DFT results

Formula; Space group; Functional; Electronic permittivity; Refractive index; Birefringence; Reflectance below the gap; Electronic polarisability [Å³ per formula unit]
AgCd2InS4; I-42m; HSE06; 5.48; 2.34; 0.012; 0.161; 28.2